First-principles data

Q: What does DFT (r2SCAN) give for Au(Si) in 3C-SiC (space group F-43m) (net spin 1 μB at charge +2 and 2 μB at charge +1) (remark: one charge would lose its carrier to a band)?
A: The offset ΔQ of the potential energy curve minima for charge states +2 and +1 is 0.55 amu^½ Å and the maximum ionic displacement between the +2 and +1 charge states is 0.04 Å.

Task: estimate the r2SCAN+rVV10 result for the reaction N-H* + SiH3(NsBu2) → N-SiH3* + HNsBu2 (first ligand exchange; NsBu2 = di-sec-butylamido) on β-Si3N4(0001) with NH2 at 6.0 × 10¹⁴ cm⁻² and NH at 6.0 × 10¹⁴ cm⁻² (1.50 nm² cell) (remark: this method missed its lab check on barriers).
Answer: E(TS) − E(adsorbed reactants) 1.41 eV, energy of the transition state with respect to the infinitely separated reactants 0.77 eV, transition-state energy relative to the adsorbed products 1.41 eV and effective activation barrier E_eff (maximum height of any state above any preceding state, desorption included) 1.41 eV

Task: estimate the r2SCAN+rVV10 result for a gain peak (mostly the symmetric Si-H stretch of SiH2 bonded to C and Ge) in the infrared difference spectrum (after less before, reacting groups only, field normal to the surface, 20 cm-1 line width) of the step SiH3CH3(g) → SiH2CH3* + H* (at neighbouring atoms of two dimers in one row (bare Si and bare Ge)) on silicon (001) (clean, 2x1 reconstruction) (2.4 nm² cell) (remark: not checked against measurements; the product may have lower forms).
Answer: ΔI_IR gained per cell (equal-height single line) 30 km/mol

Q: What does DFT (r2SCAN) give for KTaO3 (space group Pm-3m) (cubic perovskite structure, in tension along [100], other stresses relaxed) (remark: past the first instability in r2SCAN)?
A: The volumetric strain at a tensile strain of 1% is 0.7 %, the volumetric strain at a tensile strain of 2.5% is 1.7 %, the volumetric strain at a tensile strain of 5% is 3.5 %, the volumetric strain at a tensile strain of 7.5% is 5.4 %, the volumetric strain at a tensile strain of 10% is 7.3 % and the volumetric strain at a tensile strain of 12.5% is 9.2 %.

Task: estimate the binary-encounter-Bethe (BEB) theory on G0W0 levels//ωB97X-D3(BJ) result for gaseous Al(OH)3 (name: trihydroxoaluminium) (remark: not checked against measurements).
Answer: 200 eV total electron ionisation (EI) cross-section 7.12 Å², 500 eV total electron ionisation (EI) cross-section 4.38 Å² and 1000 eV total electron ionisation (EI) cross-section 2.71 Å²

Task: estimate the DFT (r2SCAN) result for Zn hopping between interstitial positions in IrO2 (space group P42/mnm) (remark: not checked against measurements; a structure wasn't relaxed in its final electronic state).
Answer: migration barrier E_m (∥ [001]) 0.16 eV, E_m (3D) 2.36 eV and dissolution energy of Zn at the rate-limiting saddle point (reference: bulk zinc) 1.97 eV

Q: What does optB88-vdW//rev-vdW-DF2 give for atomic O adsorbed on Ir(211) precovered with 1.6 (Cp) per nm² (1.82 nm² cell) (remark: the same calculation in rev-vdW-DF2 missed its lab check on clean surfaces)?
A: The formation energy referenced to gas-phase H2O and H2 is -0.25 eV.

Task: estimate the optB86b-vdW result for a bilayer of GaSe-type GaInS2 (S-Ga-In-S from the bottom) on SnSe2 sliding from AbC AccA to AbC BaaB stacking (sites lettered from the bottom, anions in capitals, strained to a common lattice) (remark: not checked against measurements).
Answer: lattice const. 3.774 Å, change in the electrostatic potential step (top vacuum minus bottom vacuum) -56.6 mV and out-of-plane 2D switchable polarisation (magnitude of ΔP_z/2) 0.250 pC/m